r²SCAN predicts that the cobalt palladium nickel silicide CoPdNi4Si12 [Cmmm, No. 65] has an electronic density of states near the Fermi level (within about 0.4 eV) of 0.201 states/eV per atom. rSCAN predicts that the neutral O self-interstitial in Fe2Se3O9 [P63/m, No. 176] (calculated in a cell of 28 atoms) (remark: not the ground state) has a total spin moment ms of the cell of 20 μB and a max. atomic spin moment ms of 4.108 μB. PBEsol gives intermetallic Fe2Ni [C2/m, No. 12] an E_f of 0.0 eV per atom. HSE06+D3(BJ) gives the (111) surface of antifluorite Mg2Ge [Fm-3m] (18.4 Å film) a computed band gap of 0.8 eV. Experiment gives bulk Mg2Ge (cubic, Fm-3m) a band gap of 0.55 eV. r²SCAN gives cubic perovskite AlBiO3 [Pm-3m, No. 221] a computed band gap of 2.1 eV. PBE predicts that a neutral Mg antisite on the Cd site in cadmium magnesium oxide CdMgO2 [P3m1, No. 156] (calculated in a cell of 36 atoms) has a mean outward NN displacement Δr around the defect of -0.193 Å and a maximum host-atom displacement Δr_max of 0.231 Å. LDA gives MoSeTe [P-3m1, No. 164] a computed band gap of 0.4 eV. PBE gives a slab model of the (10-10) surface of palladium chromium antimonide PdCrSb2 (film thickness ~7 Å) an electronic density of states near the Fermi level (within about 0.2 eV) of 0.543 states/eV per atom, a spin polarisation of the electronic states near the Fermi level of 34.73 % and a max. atomic spin moment ms of 3.057 μB. MACE-MPA-0 (machine-learned potential) predicts that a neutral Sc vacancy in rock-salt ScN [Fm-3m] (32-atom cell, N-rich) has a defect formation enthalpy ΔHf of 4.6 eV. PBEsol gives a (100) slab of mercury zinc selenide HgZn2Se3 [Imm2, No. 44] (6.1-Å-thick slab) an electron affinity (EA) of 4.1 eV. RPBE gives the (010) Al2Ga2P3As surface [Cm, No. 8] (7.8-Å-thick slab) (remark: doubtful: it includes the strain energy of another functional's geometry) a surface energy σ of 0.6 J m⁻². PBE gives the (110) surface of MnCoPd2 [Pmmm] (4.4 Å film) a surface energy σ of 1.5 J m⁻².